Task: estimate the r²SCAN result for Hf0.5Zr0.5O2 (polar orthorhombic, No. 29) doped with La and Mo on 12.5% and 6.25% of the cation sites respectively (unstressed, one Hf13Zr13La4Mo2O64 special quasi-random structure, single-domain, long axis labelled 1, positive 3 along the polarization relative to the fluorite parent phase) (remark: not checked against measurements).
Answer: elastic stiffness C11 212 GPa, elastic stiffness C22 324 GPa, elastic stiffness C33 323 GPa, elastic stiffness C23 120 GPa, elastic stiffness C13 67 GPa and elastic stiffness C12 96 GPa

Task: estimate the r²SCAN with half a core hole result for an O atom (neighbours Ga at 1.81 Å (which has 4 O), Ga at 1.85 Å (4 O), Zn at 2.00 Å (4 O)) in amorphous Ga-Zn oxide (Ga:Zn = 2:1) (defect-free, quenched sample 7, 1 eV broadening, energy scale calibrated to ZnO's measured peak) (remark: not checked against measurements; a learned potential made the glass).
Answer: oxygen K-edge photoabsorption cross section at peak 1 of 3 1.03 Mb, O K-edge XAS peak cross-section (peak 2 of 3) 0.93 Mb and O K-edge XAS peak height (absolute cross section, 3rd of 3 peaks) 0.43 Mb

Q: What does r²SCAN on r²SCAN+rVV10 geometries give for a C atom (bonded to 3 H and N; one of 6 alike) of intact adsorbed HfCp(NMe2)3 on clean Ge(100)-p(2×2) surface with asymmetric dimers (areal coverage of 0.78 per square nanometer) (remark: partly dissociated, with a bond stretched by over 18%)?
A: The atoms-in-molecules (AIM) charge on C in the ground state is 0.34 e, the atoms-in-molecules (AIM) charge on C with the core vacancy present and its charge counted is -0.78 e, the adsorbate Bader electron gain in the core-hole state (overstates charge transfer) is 0.19 and the range of initial-state C 1s core-level shifts among like atoms (max − min) is 0.58 eV.

Task: estimate the rev-vdW-DF2 result for COH adsorbed on Si-terminated HfSi(210) (axes b < c < a).
Answer: shortest adsorbate-to-substrate C–Si bond distance 1.88 Å, shortest adsorbate-to-substrate C–Hf bond distance 2.13 Å, shortest adsorbate-to-substrate O–Hf bond distance 2.43 Å, C–O bond length in the adsorbate 1.41 Å and O–H bond length in the adsorbate 0.98 Å

Task: estimate the RPBE ΔSCF on r²SCAN+rVV10 geometries result for a surface Ti atom (bonded to 5 N, and to N of the adsorbate; level with the adsorbate-free surface's top heavy atom; one of 2 alike) beside the adsorbed product of the step N2H4 → NHNH2* + H* (N2H4 dissociates at a bond to H) on clean TiN(100) slab (areal coverage of 0.86 per square nanometer) (remark: its lab check passed, but had no case like this; the program warned about the relaxation's electronic state; the product may have lower forms).
Answer: Ti 2p3/2 relative binding energy (substrate line set to zero) 0.22 eV

Task: estimate the r²SCAN+rVV10 result for the band of the Si-O stretch of O bonded to Hf and Si (mixed with the bend of OH bonded to Si; motion of the slab's own bonds; the lower in wavenumber of 2 such; 2 modes per cell) at the reacting site after the step O-H* + O-Hf(NEtMe)3* → (O)2Hf(NEtMe)2* + HNEtMe (earlier: Hf(NEtMe)4 binds at O-H and loses NEtMe as HNEtMe) on amorphous SiO2 surface with 4.1 OH groups per nm² (cell area 1.5 nm²) (remark: such values missed their lab check in r2SCAN+rVV10; one small patch, and a learned potential made the glass; the product may have lower forms).
Answer: ω_harm (intensity-weighted mean) 964 cm-1 and harmonic vibrational frequency upon H-to-D isotopic substitution 895 cm-1

Task: estimate the PBE0-D3(BJ)/SMD//B3LYP-D4 result for the aqueous cleavage of the Si-Si bond of Si(OH)3-SiH2PH2 (a cluster model of phosphorus-doped silicon) by OH⁻ (3 further explicit waters, etchant at 1 mol/L, associative path) (remark: this method missed its lab check; the change with temperature is unreliable).
Answer: log₁₀(k_TST/s⁻¹) per bond (80 °C, [etchant] = 1 M) 3.8

Task: estimate the DD-PBE0 on HSE06 geometries result for substitutional Sr on the Hf site in monoclinic hafnia (charge -1, spin 1/2, about C1 symmetry, nucleus: Hf with 7 O at 1.97 to 2.30 Å, 2.09 Å from the atom with the most spin) (remark: this charge is never the stable one; the isotropic part lacks core polarization).
Answer: ¹⁷⁷Hf Fermi contact hyperfine interaction -22.0 MHz and dipolar ¹⁷⁷Hf hyperfine coupling constant T (A∥ = a_iso + 2T) -1.05 MHz

Q: What does r²SCAN+rVV10//rev-vdW-DF2 give for N2H4 on F-precovered Rh(111) (9.9 F/nm²) (surface cell area 1.01 nm²) (remark: the same calculation in rev-vdW-DF2 missed its lab check on clean surfaces; the slab's lower magnetic state isn't used)?
A: The energy of adsorption (negative = exothermic) is -3.91 eV and the E_ads − E_ads(clean surface), positive if weaker is -2.15 eV.

Q: What does GGA-PBEsol give for the band of the antisymmetric Hf-N stretch of N bonded to two C and Hf (mixed with the rock of CH3 bonded to N; symmetric N-C stretch of CH3 bonded to N; 2 modes per cell) at the reacting site after the step O-H* + Hf(NMe2)4 → O-Hf(NMe2)3* + HNMe2 on Si0.5Ge0.5(100), with OH on each dimer's Si and H on its Ge, on alternate sides of the row (1.2 nm² cell) (remark: not checked against measurements; one random arrangement of the alloy; the product may have lower forms; rough, from few k-points)?
A: The IR band intensity per simulation cell (sum over both field directions parallel to the surface) is 110 km/mol.

Q: What does rev-vdW-DF2 give for CH3CH2OH adsorbed on Ru(0001) precovered with 3.1 Me-amd per nm² (1.59 nm² cell, Me-amd: N,N'-dimethylacetamidinate) (remark: this method missed its lab check on clean surfaces)?
A: The energy of adsorption (negative = exothermic) is -0.45 eV.

Task: estimate the LAK on r²SCAN geometries result for a Zn atom (bonded to 4 O; 2.84 Å from the defect) at an O vacancy holding one H (charge +1; as H on metal; the missing O was bonded to 1 In, 2 Ga and 1 Zn; nearest metals Ga at 1.8 Å, Zn at 2.2 Å, In at 2.4 Å, Ga at 3.1 Å and Zn at 3.5 Å) in amorphous phase of In-Ga-Zn-O with 2:3:1 cation stoichiometry (remark: such values missed their lab check; a learned potential made the glass; includes a lasting rearrangement of the glass).
Answer: ⁶⁷Zn C_Q -22.7 MHz

Q: What does PBEsol with a finer k-mesh on r²SCAN+rVV10 geometries give for a shorted capacitor of wurtzite Zn0.67Mg0.33O (0001) between W(110) electrodes (8 cation planes thick, ordered alloy with zigzag chains of the rarer cation, bcc W strained to fit the film, single domain) (remark: the same calculation in r2SCAN+rVV10 missed its lab check; the electrode is strained by up to 5.7%; an interface reacted; carriers spilled into the film in r2SCAN+rVV10, so barriers and fields reflect a pinned band edge, not the interface; includes any change in the interface's bonding)?
A: The change in electron barrier height on polarisation reversal (pointing away from the electrode minus towards it) is -0.61 eV.

Task: estimate the LAK on r²SCAN geometries result for a Ga atom (bonded to 4 O; 3.46 Å from the defect) at an O vacancy (charge +2; the missing O was bonded to 1 In and 3 Zn; nearest metals Zn at 1.8 Å, Zn at 2.0 Å, Zn at 2.2 Å, In at 2.4 Å and Ga at 3.5 Å) in amorphous phase of In-Ga-Zn-O with 1:1:4 cation stoichiometry (remark: such values missed their lab check; a learned potential made the glass).
Answer: ⁷¹Ga NMR quadrupolar coupling parameter C_Q 9.7 MHz

Task: estimate the HISS result for N-on-O substitutional defect near the amorphous Al2O3/amorphous InGaZn4O7 heterointerface (1.0 Å into the amorphous InGaZn4O7 from interface 1, at a site bonded to 1 Al + 2 Ga + 1 Zn, Fermi level at the VBM of amorphous InGaZn4O7, against N2 molecules and O2 molecules) (remark: one site in one model; not checked against measurements).
Answer: E_f (q = 0) 4.52 eV and E_f (q = -1) 6.30 eV

Task: estimate the ωB97M-V//r²SCAN+rVV10 result for the ligand transfer F* + BCl3 → Cl* + BFCl2, which hands Cl to a top Al atom (originally bonded to 3 N and 3 F) on 3/4-ML F-covered AlN(0001) (ML = one F per top Al) (1.33 nm² surface cell) (remark: not checked against measurements; the polar slab has an unscreened field).
Answer: E_ads before reaction (negative = bound) -2.16 eV, energy change of reaction, separated reactants to products after desorption -0.59 eV, reaction energy to the adsorbed products, referenced to the separated reactants, excluding desorption -2.40 eV and desorption energy of the product molecule 1.80 eV

Task: estimate the ωB97M-V/SMD//B3LYP-D4 result for the cleavage of the Sc–O bond of the scandium silicate cluster model Sc(OH)2(H2O)-OSi(OH)3 by HF2⁻ in water (with 3 extra explicit water molecules and 1 M etchant, route where the new group first attaches to the metal) (remark: this method missed its lab check; the change with temperature is unreliable; the metal has fewer neighbors than in many solids, so may react far more easily than its film; the metal may hold too few waters; ωB97M-V's barriers on metals are below measured ones; forms with a further bridge, which can be much lower, were left out).
Answer: ΔG‡ at 80 °C (maximum rise in G from the reactants or any prior minimum) 47.3 kJ mol⁻¹ and log₁₀(k_TST/s⁻¹) per bond (80 °C, [etchant] = 1 M) 5.9

Task: estimate the RPBE//rev-vdW-DF2 result for HCOOH* → HCOO* + H* on Ir(111) with 2.5 nm⁻² of preadsorbed N,N'-dimethylacetamidinate (1.61 nm² cell, Me-amd: N,N'-dimethylacetamidinate) (remark: the barrier may be too high, as the path starts above the reactants' lowest state).
Answer: activation energy (E_a) relative to the adsorbed reactant state 0.84 eV and activation energy of the reverse reaction from the separately adsorbed products 0.76 eV

Task: estimate the PBEsol ΔSCF on r²SCAN geometries result for a Si–Te defect pair (Si_Ga–Te_P) in zinc-blende gallium phosphide (space group F-43m) (charge 0, atom: Si with 3 P at 2.29 Å and 3 Ga at 2.91 to 2.92 Å, part of the defect) (remark: such values missed their lab check; one k-point can split like atoms by about 0.3 eV; the frozen core may make Si's shifts 10 to 20% too large).
Answer: Si 2p BE shift referenced to the silicon-on-gallium defect with charge +1 -1.61 eV

Task: estimate the transition-state theory on r²SCAN+rVV10 with PBEsol's prefactor result for a single Mo adatom at a square-microfacet (A-type) step on the Zr(0001) surface (remark: this method missed its lab check on barriers; the slab's magnetism may be an artefact; the prefactor is assumed, and may be tenfold off; only a scale, as the barrier is under 3 kT).
Answer: per-path rate constant for interlayer exchange down the step at 25 °C 6.5e+11 s⁻¹, per-path rate constant for interlayer exchange down the step at 100 °C 9.3e+11 s⁻¹, per-path rate constant for interlayer exchange down the step at 250 °C 1.4e+12 s⁻¹ and per-path rate constant for interlayer exchange down the step at 400 °C 1.7e+12 s⁻¹

Q: What does GGA-PBEsol give for HfO2 (polar orthorhombic, No. 29) doped with Al and Mo on 6.25% and 3.12% of the cation sites respectively (fully relaxed, single Hf29Al2MoO64 SQS) (remark: not checked against measurements; uncertain, as one strain is very soft)?
A: The Hill-averaged bulk modulus is 191 GPa and the shear modulus (Voigt–Reuss–Hill average) is 101 GPa.

Task: estimate the r²SCAN result for near-interface O interstitial in HfO2/Si(001) (6.5 Å into the amorphous HfO2 from interface 1, the upper (001) face of Si against HfO2, bonded to 3 Hf + 1 O at charge 0, bonded to 3 Hf at charge -2, Fermi level at the VBM of Si, against O2 molecules) (remark: one site in one model; includes a wider rearrangement of the stack; its depth differs with its charge; not checked against measurements).
Answer: E_f (q = -2) -1.47 eV

Task: estimate the r²SCAN+rVV10 result for the reaction O-Ta(NtBu)(NEt2)2* + H2O → O-Ta(NtBu)(NEt2)(OH)* + HNEt2 (co-reactant's ligand exchange; following O-H* + Ta(NtBu)(NEt2)3 → O-Ta(NtBu)(NEt2)2* + HNEt2; the grafted Ta is bonded to one O and two OH of the surface) on hydroxylated α-Al2O3(0001) surface bearing 15.3 bridging OH per nm² (1.37 nm² supercell) (remark: not checked against measurements; includes a rearrangement after desorption).
Answer: desorption energy of the gaseous byproduct -0.22 eV

Q: What does TASK give for an O vacancy near the interface of HfO2/SiO2 on Si(001) (model 2) (3.7 Å into the amorphous HfO2 from interface 3, the second interface of SiO2 with HfO2, at a site bonded to 3 Hf) (remark: one site in one model; shallow levels aren't counted; a lower structure may be missing)?
A: The stable charge state at the Si VBM is 2 e and the defect charge state with the Fermi level at the Si conduction band edge is 0.00 e.